DFT results

[r²SCAN] CaAg5Ga2 (Immm): average volume of calcium atoms by Bader partitioning = 15.1 Å^3, average volume of silver atoms by Bader partitioning = 20.9 Å^3, average volume of gallium atoms by Bader partitioning = 18.2 Å^3
[r²SCAN] Na(O2)4 (R-3m): average volume of sodium atoms by Bader partitioning = 8.9 Å^3, average volume of oxygen atoms by Bader partitioning = 15.0 Å^3
[r²SCAN] HfPt9Ga2 (P4/mmm): average volume of hafnium atoms by Bader partitioning = 11.1 Å^3, average volume of platinum atoms by Bader partitioning = 16.9 Å^3, average volume of gallium atoms by Bader partitioning = 10.5 Å^3
[r2SCAN+rVV10] SiSe2 (silicon(IV) selenide) (Cmc2_1): average volume of silicon atoms by Bader partitioning = 8.6 Å^3, average volume of selenium atoms by Bader partitioning = 33.9 Å^3
[r²SCAN] Mg3Au2Zn2 (Cmmm): average volume of magnesium atoms by Bader partitioning = 6.1 Å^3, average volume of gold atoms by Bader partitioning = 30.7 Å^3, average volume of zinc atoms by Bader partitioning = 20.1 Å^3
[r2SCAN+rVV10] RbThTe2Br (P21/m): average volume of rubidium atoms by Bader partitioning = 29.4 Å^3, average volume of thorium atoms by Bader partitioning = 23.7 Å^3, average volume of tellurium atoms by Bader partitioning = 50.9 Å^3, average volume of bromine atoms by Bader partitioning = 45.3 Å^3
[r2SCAN+rVV10] RbNaMg2P2 (P4mm): average volume of rubidium atoms by Bader partitioning = 29.9 Å^3, average volume of sodium atoms by Bader partitioning = 12.1 Å^3, average volume of magnesium atoms by Bader partitioning = 6.4 Å^3, average volume of phosphorus atoms by Bader partitioning = 46.7 Å^3
[r2SCAN+U] Na3Li3Fe2(CO3)2(PO4)2 (P1): average volume of sodium atoms by Bader partitioning = 8.3 Å^3, average volume of lithium atoms by Bader partitioning = 3.4 Å^3, average volume of iron atoms by Bader partitioning = 10.2 Å^3, average volume of carbon atoms by Bader partitioning = 3.4 Å^3, average volume of phosphorus atoms by Bader partitioning = 2.8 Å^3, average volume of oxygen atoms by Bader partitioning = 15.6 Å^3
[r²SCAN] LiPdAl2 (Fm-3m): average volume of lithium atoms by Bader partitioning = 3.1 Å^3, average volume of palladium atoms by Bader partitioning = 32.5 Å^3, average volume of aluminum atoms by Bader partitioning = 10.0 Å^3
[r²SCAN] Ra2OsO5(OH) (Cm): average volume of radium atoms by Bader partitioning = 26.6 Å^3, average volume of osmium atoms by Bader partitioning = 9.5 Å^3, average volume of oxygen atoms by Bader partitioning = 14.9 Å^3, average volume of hydrogen atoms by Bader partitioning = 2.7 Å^3
[r2SCAN+U] MgFeSi4O10 (P4/ncc): average volume of magnesium atoms by Bader partitioning = 5.2 Å^3, average volume of iron atoms by Bader partitioning = 14.1 Å^3, average volume of silicon atoms by Bader partitioning = 2.7 Å^3, average volume of oxygen atoms by Bader partitioning = 16.3 Å^3
[r²SCAN] Cs3YAc2O6 (C2/m): average volume of cesium atoms by Bader partitioning = 31.7 Å^3, average volume of yttrium atoms by Bader partitioning = 13.3 Å^3, average volume of actinium atoms by Bader partitioning = 22.6 Å^3, average volume of oxygen atoms by Bader partitioning = 17.0 Å^3